We ran r2SCAN on KNaGdNbO5 (P4/nmm) and found that its largest atomic moment is 6.90 μB, its magnetisation is 0.62 T and its lead of parallel spins over the best other order is 0.0 meV per magnetic atom.
When KEuO2 (R-3m) is calculated with r2SCAN, with faces that a learned potential relaxed and DFT didn't, the formation energy of a 5 nm particle, from slabs that a learned potential relaxed and DFT didn't is -2.458 eV per atom.
We ran r2SCAN+rVV10 on Ca3Pb2Bi2O12 (P1) and found that its density is 7.20 g/cm³, its energy above competing phases is 50 meV/atom and its cohesive energy is 4.50 eV/atom.
We ran r2SCAN on GaAlO3 (Pna2_1) and found that its density is 5.00 g/cm³, its energy above competing phases is 27 meV/atom and its cohesive energy is 5.66 eV/atom.
We ran PBEsol on InSe: monolayer InSe with 2 O and 1 H added, and 1 In and 1 Se removed, structure a99adb and found that its energy from the start is 0.07 eV.
When SrAlF5 (C2/c) is calculated with PBE, the calculated band gap is 6.92 eV.
When Gd3Pt4 (R-3) is calculated with r2SCAN, the formation energy is -1.23 eV per atom.
When Cs2Zn3S4 (C222) is calculated with r2SCAN+rVV10, the volume is 24.9 Å³ per atom.
When ScOF (Pca2_1) is calculated with r2SCAN, the magnetic moment is 0.00 μB per atom.
We ran r2SCAN on the (010) facet of BaLuSnS (Cmcm) and found that its surface energy is 0.34 J/m².
We ran r2SCAN on Pt2PbSn (P-6m2) and found that its magnetic moment is 0.00 μB per atom.
We ran r2SCAN on BaPoO3 (R-3) and found that its density is 6.70 g/cm³ and its cohesive energy is 4.47 eV/atom.